According to r2SCAN meta-GGA, Mg3ScN3 [R-3] has a density of 3.11 g/cm³, an energy above competing phases of 207 meV/atom and a cohesive energy of 4.44 eV/atom. At the r2SCAN meta-GGA level, Li4ZnIrO6 [C2/m] shows a density of 5.95 g/cm³, an energy above competing phases of 28 meV/atom and a cohesive energy of 4.32 eV/atom. At the DFT (PBE) level, Lu3Rh2In3Sn [P-6] shows a density of 9.98 g/cm³, an energy above competing phases of -7 meV/atom, a cohesive energy of 4.45 eV/atom and a states at Fermi level of 0.55 per eV per atom. According to r2SCAN meta-GGA, MgRh6As4 [P-6m2] has a density of 9.37 g/cm³, an energy above competing phases of 24 meV/atom, a cohesive energy of 4.74 eV/atom and a states at Fermi level of 0.44 per eV per atom.